Simulation summary

Calculations on Al(N(CH₃)₂)Cl₂(ads) on RhAl(110) terminated by a mixed Al/Rh layer with optB88-vdW//rev-vdW-DF2 (remark: the same calculation in rev-vdW-DF2 missed its lab check on binding energies) yield a harmonic-oscillator adsorption free energy at 10 Pa, 200 °C of -0.99 eV, a harmonic-oscillator adsorption free energy at 10 Pa, 300 °C of -0.71 eV and a harmonic-oscillator adsorption free energy at 10 Pa, 400 °C of -0.43 eV.

Calculations on CH₃C(CH₂)CH₃ on Al-terminated RuAl(100) with optB88-vdW//rev-vdW-DF2 (remark: the same calculation in rev-vdW-DF2 missed its lab check on binding energies) yield a harmonic-oscillator adsorption free energy at 10 Pa, 200 °C of 0.34 eV, a harmonic-oscillator adsorption free energy at 10 Pa, 300 °C of 0.60 eV and a harmonic-oscillator adsorption free energy at 10 Pa, 400 °C of 0.87 eV.

Calculations on O₂ adsorbed on the Ir(211) surface with optB88-vdW//rev-vdW-DF2 (remark: the same calculation in rev-vdW-DF2 missed its lab check on binding energies) yield a harmonic-oscillator adsorption free energy at 10 Pa, 200 °C of -1.37 eV, a harmonic-oscillator adsorption free energy at 10 Pa, 300 °C of -1.12 eV and a harmonic-oscillator adsorption free energy at 10 Pa, 400 °C of -0.88 eV.

Calculations on CH₃OH* on the N-terminated ε-TaN(10-11) surface with rev-vdW-DF2 (remark: this method missed its lab check on binding energies) yield a harmonic-oscillator adsorption free energy at 10 Pa, 200 °C of -0.27 eV, a harmonic-oscillator adsorption free energy at 10 Pa, 300 °C of -0.03 eV and a harmonic-oscillator adsorption free energy at 10 Pa, 400 °C of 0.20 eV.

Calculations on cyclo[CH(SiH₃)CHCHCHCH] adsorbed on RuSi(110) (CsCl structure) with mixed Ru/Si termination with r2SCAN+rVV10//rev-vdW-DF2 (remark: the same calculation in rev-vdW-DF2 missed its lab check on binding energies) yield a harmonic-oscillator adsorption free energy at 10 Pa, 200 °C of -1.22 eV, a harmonic-oscillator adsorption free energy at 10 Pa, 300 °C of -0.90 eV and a harmonic-oscillator adsorption free energy at 10 Pa, 400 °C of -0.59 eV.

With rev-vdW-DF2, we obtain for HCN bound to the (001) face of β-Mo₂N terminated by both molybdenum and nitrogen (remark: this method missed its lab check on binding energies) a harmonic-oscillator adsorption free energy at 10 Pa, 200 °C of -1.19 eV, a harmonic-oscillator adsorption free energy at 10 Pa, 300 °C of -0.93 eV and a harmonic-oscillator adsorption free energy at 10 Pa, 400 °C of -0.68 eV.

With r2SCAN+rVV10//rev-vdW-DF2, we obtain for AlBrCl2 adsorbed on Al-terminated γ-TiAl(110) (remark: the same calculation in rev-vdW-DF2 missed its lab check on binding energies; the slab's lower magnetic state isn't used) a harmonic-oscillator adsorption free energy at 10 Pa, 200 °C of -0.84 eV, a harmonic-oscillator adsorption free energy at 10 Pa, 300 °C of -0.58 eV and a harmonic-oscillator adsorption free energy at 10 Pa, 400 °C of -0.32 eV.

With r2SCAN+rVV10//rev-vdW-DF2, we obtain for MoF4 adsorbed on Mo(110) (remark: the same calculation in rev-vdW-DF2 missed its lab check on binding energies) a harmonic-oscillator adsorption free energy at 10 Pa, 200 °C of -2.97 eV, a harmonic-oscillator adsorption free energy at 10 Pa, 300 °C of -2.66 eV and a harmonic-oscillator adsorption free energy at 10 Pa, 400 °C of -2.36 eV.